Computed values

| Compound | Theory | Remark | Result |
|---|---|---|---|
| a-Ca44Co36Zr20 | r²SCAN | a learned potential made the glass | density 3.603 g/cm³; mean coordination 11.8; mean bond length 3.244 Å; formation energy 0.109 eV/atom |
| amorphous Si6Se50Te44 | r2SCAN+rVV10 | a learned potential made the glass | density 4.884 g/cm³; Young's modulus 15.5 GPa; mean coordination 2.27; mean bond length 2.559 Å; formation energy 0.0192 eV/atom |
| non-crystalline Si0.46Al0.3Y0.24O1.053N0.451 | r²SCAN | a learned potential made the glass | static dielectric constant 9.88 |
| amorphous Zn79In11W10 oxide | r2SCAN+rVV10 | a learned potential made the glass | density 6.159 g/cm³; Young's modulus 92.1 GPa; mean coordination of the cations 4.46; mean bond length 1.992 Å; formation energy -1.71 eV/atom |
| non-crystalline Ga20Ge18S62 | r2SCAN with HSE06's shift | a learned potential made the glass | refractive index at 1550 nm 2.227 |
| non-crystalline 78.8SnO2·21.2Ga2O3 | r2SCAN with HSE06's shift | a learned potential made the glass | refractive index at 633 nm 2.051 |
| amorphous Si67Y25Al8 oxynitride with 25% N | r2SCAN+rVV10 | a learned potential made the glass | density 3.300 g/cm³; Young's modulus 111 GPa; mean coordination of the cations 4.61; mean bond length 1.903 Å; formation energy -2.68 eV/atom |
| non-crystalline Ge50Si7Sb13S30 | r2SCAN with HSE06's shift | a learned potential made the glass | refractive index at 1550 nm 3.976 |